Computed values

Within r2SCAN+rVV10, an antiparallel bilayer of HfS2 with its upper layer shifted 1/6 of the cell's long diagonal from AbC CbA stacking (at -4% biaxial strain, sites lettered from the bottom, anions in capitals, AbC AcB is at 1/3) (remark: not checked against measurements) is found to have an energy relative to AbC AcB stacking of 35.55 meV per unit cell, an interlayer spacing between the facing atomic planes of 3.334 Å and an electrostatic potential step (vacuum above minus below) of 14.2 mV.
Within r2SCAN+rVV10, an antiparallel bilayer of SnSe2 with its upper layer shifted 1/6 of the cell's long diagonal from AbC CbA stacking (at +2% biaxial strain, sites lettered from the bottom, anions in capitals, AbC AcB is at 1/3) (remark: not checked against measurements) is found to have an energy relative to AbC AcB stacking of 65.70 meV per unit cell, an interlayer spacing between the facing atomic planes of 3.573 Å and an electrostatic potential step (vacuum above minus below) of 5.7 mV.